{"formula": "MgZn3O4", "sg": "P3m1", "case": "Cu replacing Mg, 1 in 4", "xc": "LAK", "remark": "doubtful: it includes the strain energy of another functional's geometry", "ΔE_sub [eV]": 4.67}
{"formula": "Ta2NbN3 (10-10) surface", "sg": "P-62m", "case": "4.5 Å film", "xc": "GGA-PBE", "electron work function [eV]": 4.66}